crystal	space group	case	method	remark	ΔE<sub>sub</sub> [eV]
cubic titanium(II) hydride	-	lead-for-titanium substitution (PbTi), 1 in 8	TPSS	doubtful: it includes the strain energy of another functional's geometry	4.9
AsNbP	C2/m	oxygen-for-phosphorus substitution (OP), 1 in 12	PBE	doubtful: it includes the strain energy of another functional's geometry	-0.4
Co<sub>3</sub>Nb<sub>2</sub>Ta	P4/mmm	tungsten-for-niobium substitution (WNb), 1 in 8	r2SCAN	-	0.8
ordered In<sub>0.25</sub>Ga<sub>0.75</sub>Se	P3m1	lead-for-gallium substitution (PbGa) (site 3 of 3), 1 in 12	PET-OMat-S+D3(BJ) (machine-learned potential)	-	1.3
LiS<sub>2</sub>Sc	R-3m	phosphorus-for-sulfur substitution (PS), 1 in 26	RPBE	doubtful: it includes the strain energy of another functional's geometry	3.0
NbWSSe3	P3m1	I substituting for S, 1 in 4	TPSS	doubtful: it includes the strain energy of another functional's geometry	1.4
ordered InSe<sub>0.5</sub>S<sub>0.5</sub>	R3m	phosphorus-for-sulfur substitution (PS) (site 1 of 2), 1 in 8	r2SCAN+rVV10	doubtful: it includes the strain energy of another functional's geometry	2.0
LaAgZnAs2	P3m1	Pb substituting for Ag, 1 in 6	PET-OMAD-S (machine-learned potential)	-	1.4
Al2SbAs	P-4m2	Se substituting for As, 1 in 8	PBEsol	-	0.3
CuRh2Se4	I41/amd	I substituting for Se, 1 in 16	PET-MAD-S 1.6 (machine-learned potential)	-	0.4
AgMo	P2<sub>1</sub>/m	tungsten-for-molybdenum substitution (WMo), 1 in 16	PBE	doubtful: it includes the strain energy of another functional's geometry	0.2
GeGaSbTe4	-	In substituting for Ge in a sheet, 1 in 4	PET-MAD-S 1.6 (machine-learned potential)	-	-0.9
ordered In<sub>0.25</sub>Ga<sub>0.5</sub>Al<sub>0.25</sub>As	P1	germanium-for-gallium substitution (GeGa) (site 2 of 2), 1 in 8	LDA	doubtful	1.2
MoNbS<sub>2</sub>Se<sub>2</sub>	P-6m2	arsenic-for-selenium substitution (AsSe), 1 in 8	PET-OMat-S (machine-learned potential)	doubtful: it includes the strain energy of another functional's geometry	1.5
CdNa<sub>2</sub>Pb	F-43m	bismuth-for-cadmium substitution (BiCd), 1 in 8	PBEsol	-	0.2
beta-gallium sesquioxide	-	fluorine-for-oxygen substitution (FO) (site 3 of 3), 1 in 18	PBE+D3	doubtful: it includes the strain energy of another functional's geometry	0.3
indium gallium zinc oxide	R3m	cadmium-for-gallium substitution (CdGa), 1 in 4	optB88-vdW	doubtful: it includes the strain energy of another functional's geometry	3.9
ordered In<sub>0.5</sub>Ga<sub>0.5</sub>AlO<sub>3</sub>	R3	silicon-for-indium substitution (SiIn), 1 in 4	PBE	-	-0.3
C<sub>2</sub>GeTi<sub>3</sub> MAX phase	-	niobium-for-titanium substitution (NbTi) (6-fold site), 1 in 24	PET-OMat-S (machine-learned potential)	-	0.5
Al<sub>3</sub>CuNi	P-3m1	gold-for-copper substitution (AuCu), 1 in 6	PBEsol	-	-0.2
Au2ZnSnTe4	I-42m	Bi substituting for Sn, 1 in 4	PBEsol	-	0.6
WTiSi2	P-6m2	Mn substituting for W, 1 in 9	PBE	-	-0.4
ordered TiGe<sub>0.75</sub>Si<sub>1.25</sub>	C2	antimony-for-germanium substitution (SbGe) (site 2 of 3), 1 in 9	PBEsol	-	0.8
Ga<sub>2</sub>InP<sub>3</sub>	Cm	germanium-for-phosphorus substitution (GeP) (next to 3 Ga and 1 In), under -3.6% of biaxial strain in the (11-20) plane ({110} on the underlying cubic axes), 1 in 12	PET-OMAD-S (machine-learned potential)	-	1.3
potassium aluminium tetrafluoride	I-4m2	cesium-for-potassium substitution (CsK), 1 in 8	PBE+D3(BJ)	doubtful: it includes the strain energy of another functional's geometry	0.1
AsGaIn<sub>2</sub>P<sub>2</sub>	P3m1	zinc-for-gallium substitution (ZnGa), 1 in 4	LDA	-	0.8
ThOs2Si2	I4/mmm	Ru substituting for Os, 1 in 10	SevenNet-l3i5 (machine-learned potential)	-	-0.5
O<sub>6</sub>PbSrTi<sub>2</sub>	I4mm	niobium-for-titanium substitution (NbTi), 1 in 6	PBE	doubtful	1.3
ordered Ge<sub>0.2</sub>Si<sub>0.8</sub>	Cm	magnesium-for-silicon substitution (MgSi) (site 6 of 8), 1 in 24	LDA	doubtful: it includes the strain energy of another functional's geometry	2.1
HfSe<sub>4</sub>Ta	P-3m1	niobium-for-tantalum substitution (NbTa), 1 in 4	rev-vdW-DF2	-	-0.2
CoNi<sub>3</sub>Si<sub>8</sub>	Pmmm	zinc-for-nickel substitution (ZnNi) (site 2 of 2), 1 in 6	PBEsol	-	3.3
C<sub>2</sub>SiTa	P6<sub>3</sub>mc	boron-for-silicon substitution (BSi), 1 in 8	PBE	-	1.7